Calculated properties

compound & space group & system & theory & remark & result \\
\hline
amorphous In-Ga-Zn oxide (In:Ga:Zn = 1:2:1) & - & In atom (bonded to 6 O; 2.70 Å from the defect) at interstitial H (charge -1; as a hydroxyl; nearest metals Zn at 2.2 Å, Ga at 2.2 Å, In at 2.7 Å, Zn at 2.8 Å and Ga at 3.1 Å) & r²SCAN & not checked against measurements; a learned potential made the glass; metals trap two of the electrons, and in HSE06 such forms are almost never as stable as charge +1; without the cell's charged background, about 0.2 eV higher per unit of positive charge; with the core hole its sign may differ & initial-state indium 1s core-electron binding energy minus its mean value in the film without defects 0.57 eV; In 1s binding energy shift in the initial-state approximation, relative to the same atom without the defect -0.12 eV \\
Ge(111), with one H on each top Ge atom & - & etch step (*Ge)SiBr3 + HF(g) → *GeH + SiBr3F(g) (HF breaking the last Si-Ge back bond), 1.25 nm² cell & rev-vdW-DF2//r²SCAN+rVV10 & not checked against measurements & reactant adsorption energy (negative if bound) -0.20 eV; reaction energy from separated reactants to separated products -0.51 eV; reaction energy before product desorption (relative to isolated reactants) -0.79 eV; E_des of the gaseous product 0.28 eV \\
OH-terminated α-cristobalite SiO2(101) with 4.9 single Si-OH groups per nm² & - & band of the O-H stretch of OH bonded to Zr (the 2nd highest in wavenumber of 3 such; one mode per cell) at the reacting site before the step Zr-O-H* + HfCl4 → Zr-O-HfCl3* + HCl (earlier: ZrCl4 binds at O-H and loses Cl as HCl, then H2O replaces the grafted group's Cl with OH, releasing HCl (three times)), 1.6 nm² supercell & r²SCAN+rVV10 & such values missed their lab check in r2SCAN+rVV10 & harmonic vibrational frequency 3841 cm-1; Morse-estimated fundamental ν01 3655 cm-1; harmonic band position after H → D exchange 2797 cm-1 \\
interstitial Cl diffusion along the (11-22) twin boundary in WC-type TaN & - & - & r²SCAN & not checked against measurements; the defect's lowest form includes an antisite, and might come apart; some host atoms leave their sites in the lowest form & segregation energy relative to the same defect in bulk TaN (negative = favourable) -9.22 eV \\
interstitial N in the Ru(10-11) subsurface & - & least strongly bound atom of the N adlayer (10.6 nm⁻², 7 per cell), lowest-energy site at a depth of 2.15 to 4.3 Å, other adatoms remaining on the surface & rev-vdW-DF2 & this method missed its lab check on pure metals; reference state: metastable, as a structure with two adatoms bonded lies lower & energy relative to adsorbed N 0.87 eV \\
amorphous HfO2 with 6.7 OH groups/nm² & - & surface Hf atom (bonded to 6 O, and to O of the adsorbate; 3.0 Å below the adsorbate-free surface's top heavy atom) beside intact adsorbed SO2, adsorbate coverage of 0.84 per nm² & r²SCAN ΔSCF on r²SCAN+rVV10 geometries & its lab check passed, but had no case like this; one small patch, and a learned potential made the glass; less sure for a transition metal in a compound & Hf 4f7/2 core-level shift with respect to the substrate line 0.39 eV; initial-state component of the Hf 4f7/2 binding energy shift with respect to the substrate line 0.29 eV; Hf 4f7/2 core-level shift from the substrate line (final-state part only) 0.10 eV \\
InGaZnO4 & - & O knock-on, layered, Ga/Zn-ordered, axes b < a < c, PKA bonded to 1 Ga and 3 In, 182-atom supercell, 0 K, recoil ~3° off [001], 56° from the closest bond direction, impact parameter 1.7 Å to the O atom 4.5 Å ahead, single trajectory, recoil energy 15.7 eV & r²SCAN molecular dynamics & - & final displacement of the primary knock-on atom 5.4 Å \\
gas-phase dissociative ionization e⁻ + PtHMe(cod) → PtMe(cod) + H⁺ + 2 e⁻ & - & cod: 1,5-cyclooctadiene & B2GP-PLYP-D3(BJ)//ωB97X-D3(BJ) & not checked against measurements & thermodynamic threshold (T = 0 K) 17.03 eV \\
Ga vacancy with added 2 H near the interface of SiO2 on the polar faces of GaN & - & depth 3.3 Å in the GaN, Ga-polar (0001) face against SiO2, interface 1 & r²SCAN & one site in one model; a broken-symmetry spin state; not checked against measurements & total energy gain from adding 2 free H atoms, charge state +1 throughout 9.32 eV \\
α-Al2O3 & - & Ta at an interstitial site (Ta(i)), total magnetic moment 1 μB for q = 0 and 2 μB for q = -1, metastable configuration at q = 0 & r²SCAN & one charge is never the lowest (negative U); the spin is unsure & configuration coordinate displacement ΔQ for the 0/-1 transition 5.79 amu^½ Å; ΔR_max between charge states 0 and -1 0.80 Å \\
an O vacancy with added 2 H near the interface of amorphous Hf0.5Zr0.5O2 on amorphous SiO2 & - & 1.2 Å into the amorphous Hf0.5Zr0.5O2 from interface 1 & HSE & one site in one model & total spin moment in charge state +2 0.00 μB \\
titanium atom replacing tungsten in a free-standing 2H-WTe2 monolayer & - & - & HSE & such values missed their lab check & ε(+/0) − Ev -0.06 eV; Ec − ε(+/0) 1.59 eV; vacuum-referenced (+1/0) charge transition level -5.06 eV; ε(0/-) − Ev 0.59 eV; Ec − ε(0/-) 0.93 eV; vacuum-referenced (0/-1) charge transition level -4.40 eV \\
hexagonal La2O3 & P-3m1 & Y on La's site next to a vacancy of La, charge -3 & r²SCAN & such values missed their lab check, which had only other elements & initial-state La 3d core-level binding-energy shift relative to the perfect crystal, averaged over 2 atoms 3.2 Å from the defect center -0.39 eV; ΔEB(La 3d) w.r.t. perfect bulk (initial-state approx., 1 atom, 6.1 Å from defect center) -0.54 eV \\
complex of Mo(CH3)2Cl2 with Al(CH3)2Cl formed when Mo(CH3)Cl3 and Al(CH3)3 exchange ligands in the gas phase & - & on the triplet surface & ωB97X-D3(BJ) & - & relative entropy at 298 K and 1 bar (vs. separated reactants) -176.2 J/(mol K); Cl···Al separation in the additional bonding contact between the reactants 2.33 Å; MBO(Cl–Al) for the additional bond between reactants 1 and 2 0.53; q_Hirshfeld (first reactant fragment) 0.03 e; net spin population on the first reactant fragment 1.95 \\
perovskite-phase SrTiO3 with Ba occupying 1 of the Sr sites and Zr occupying 1 of the Ti sites in 8 formula units & - & single SQS, relaxed to zero stress & DFT-LDA & not checked against measurements & excess energy over a mechanical mixture of 0.875 perovskite SrTiO3 and 0.125 perovskite BaZrO3 75.6 meV per formula unit \\
IrSi & Pnma & Sb-for-Ir substitution (SbIr) & RPBE on r²SCAN geometries & not checked against measurements & Sb impurity formation energy, referenced to bulk Sb and bulk Ir 2.92 eV \\
interstitial C near the interface of amorphous Al2O3 on amorphous InGaZn4O7 & - & 5.5 Å into the amorphous Al2O3 from interface 2, bonded to 1 Al + 2 O at charge +2 & TASK & one site in one model; shallow levels aren't counted & stable charge state across the a-InGaZn4O7 band gap 2 e \\
Ga-Zn-O in the amorphous phase (Ga:Zn at. ratio 1:1) & - & O atom (neighbours Ga at 1.88 Å (which has 3 O), Ga at 1.92 Å (5 O), Zn at 1.99 Å (4 O); 1.79 Å from the defect) at an O vacancy with one H 4.0 Å away (charge -1; as H on metal; the missing O was bonded to 2 Ga and 2 Zn; the metals nearest to the vacant site are Ga at 1.3 Å, Zn at 1.8 Å, Zn at 2.1 Å, Zn at 3.2 Å and Zn at 3.4 Å) & HSE06 ΔSCF on r²SCAN geometries & not checked against measurements; a learned potential made the glass; metals trap two of the electrons; without the cell's charged background, about 0.2 eV higher per unit of positive charge & core-electron binding energy shift ΔCEBE of O 1s from the O mean in the defect-free film -1.22 eV \\
the reaction SiFCH3* → CH3* + SiF* on Si-terminated ZrSi2(021) (axes c < a < b) & - & - & RPBE//rev-vdW-DF2 & - & energy barrier for the surface reaction from the adsorbed initial state 1.47 eV \\
O vacancy with 2 added H atoms near the amorphous La2O3/amorphous SiO2 interface & - & 6.0 Å from interface 1 on the amorphous SiO2 side & HISS & one site in one model; one charge is only metastable; the same calculation in HSE06 missed its lab check & defect level (+1/0) above EV of a-La2O3 -0.61 eV \\
bare r-SnO2(110) (r = rutile) & - & ligand transfer O* + COF2 → O-COF* + F*, which hands F to a top Sn atom (originally bonded to 5 O), surface unit cell of 1.29 nm² & rev-vdW-DF2//r²SCAN+rVV10 & not checked against measurements; a barrierless path may exist; a higher saddle may lie on the way; sensitive to the slab's thickness; the saddle covers only a later part of the step & ΔE‡ relative to the adsorbed state 0.69 eV; relative energy of the transition state, with the separated reactants as zero -0.62 eV \\
an intermediate of the gas-phase ligand exchange NbF5 + In(CH3)3 → Nb(CH3)F4 + In(CH3)2F & - & singlet, with both the old and the new bonds & ωB97X-D3(BJ) & - & r_In–F (bond formed during the reaction) 2.20 Å; indium-fluorine bond order from Mayer analysis for the bond that the reaction forms 0.25 \\
TS3 of the acid hydrolysis of the Si-N bond in SiF3-NHSiF3 (a silicon nitride cluster model) with H3O⁺ in water & - & 3 further explicit waters, etchant at 1 mol/L, associative path; at this point: H transfer & B3LYP-D4/C-PCM & - & silicon–nitrogen separation along the bond to the leaving group 1.838 Å; magnitude of the imaginary vibrational frequency 797 cm-1 \\
the gas-phase ligand exchange BBr3 + SiH2Cl2 → BHBr2 + SiHBrCl2 & - & - & PW6B95-D3(BJ)//ωB97X-D3(BJ) & not checked against measurements & singlet TS enthalpy relative to isolated reactants (T = 298 K) 72.5 kJ mol⁻¹ \\
gas-phase ligand metathesis of allyl(cyclopentadienyl)nickel with SiCl(CH3)3 giving chloro(cyclopentadienyl)nickel and Si(CH2CHCH2)(CH3)3 & - & - & PW6B95-D3(BJ)//ωB97X-D3(BJ) & not checked against measurements; DFT didn't confirm the whole path; part of the path wasn't followed, so the barrier may be higher & enthalpy of the singlet transition state relative to the separated reactants at 298 K 141.1 kJ mol⁻¹ \\
amorphous Al2O3/amorphous InGaZnO4 heterostructure & - & O atom (bonded to 3 Al at 1.75 to 2.01 Å; 3.2 Å from the defect's centre; 3.0 Å into the amorphous Al2O3 from the interface) at an O vacancy with added S (charge +2; 5.6 Å into the amorphous Al2O3 from the interface) in a stack & HSE & one small model of the interface; includes a wider rearrangement of the stack & ground-state IAO charge of O -0.90 e \\
amorphous oxide with a metal composition of In:Ga:Zn = 3:1:2 & - & O atom (bonded to 3 In and 1 Zn; 3.70 Å from the defect) at an O vacancy (charge +2; the missing O was bonded to 2 In, 1 Ga and 1 Zn; nearest metals In at 2.0 Å, Ga at 2.1 Å, In at 2.6 Å, Zn at 2.8 Å and Zn at 3.2 Å) & LAK on r²SCAN geometries & such values missed their lab check; a learned potential made the glass; includes a lasting rearrangement of the glass & ¹⁷O quadrupolar coupling constant C_Q 1.56 MHz \\
Cs adatom on a free-standing InSe monolayer containing a single top-layer Se vacancy & - & deposited from above, final relaxed position, 63 atoms in the periodic sheet & HSE06+rVV10 on r²SCAN+rVV10 geometries & - & E_HOMO vs. vacuum level on the side with the atom -4.03 eV; LUMO energy relative to the vacuum level on the atom's side -3.35 eV \\
rhombohedral perovskite LaAlO3 & - & Mg-N pair (MgAl–NO), charge +2, C1 symmetry, local vibrational mode: the 2nd highest of 2 found about its light atoms & r²SCAN & its lab check passed, but had no case like this & harmonic frequency 891 cm-1; ν̃_harm (¹⁴N → ¹⁵N at the defect's N) 885 cm-1; harmonic frequency with ¹⁸O substituted for ¹⁶O at a nearby O site 864 cm-1 \\
acid hydrolysis of the Cd–Te bond in the CdTe cluster model Cd(OH)(H2O)2-TeH by aqueous H3O⁺ & - & with 3 extra water molecules treated explicitly, 1 mol L⁻¹ etchant, via hydrolysis & r²SCAN-D4/SMD//B3LYP-D4 & this method missed its lab check; the change with temperature is unreliable; the metal has fewer neighbors than in many solids, so may react far more easily than its film; the metal may hold too few waters; ωB97M-V's barriers on metals are below measured ones & log10 of the per-bond transition state theory rate in s⁻¹ at 80 °C in 1 M etchant 5.4; log10 of the per-bond transition state theory rate in s⁻¹ at 160 °C in 1 M etchant 7.2 \\
amorphous In-Ga-Zn oxide (In:Ga:Zn = 1:3:6) & - & O atom (bonded to 1 Ga and 3 Zn; 3.34 Å from the defect) at an O vacancy (charge +2; the missing O was bonded to 1 Ga and 3 Zn; nearest metals Ga at 2.0 Å, Zn at 2.1 Å, Zn at 2.7 Å, Zn at 2.8 Å and Ga at 3.4 Å) & LAK on r²SCAN geometries & such values missed their lab check; a learned potential made the glass & ¹⁷O quadrupolar coupling constant C_Q 2.33 MHz \\
Ga vacancy near the interface of coherently strained Al0.5Ga0.5N on GaN(0001) & - & depth 4.1 Å in Al0.5Ga0.5N from interface 1, GaN Ga-face (0001) contacting Al0.5Ga0.5N, bonded to 4 N & HSE & one site in one model; the defect moves or rebonds away from this site & total spin moment in charge state +2 1 μB; d(N–N), shortest across the vacancy in the +2 charge state 1.43 Å; maximum Hirshfeld spin moment on a single atom (N), charge state +2 0.59 μB \\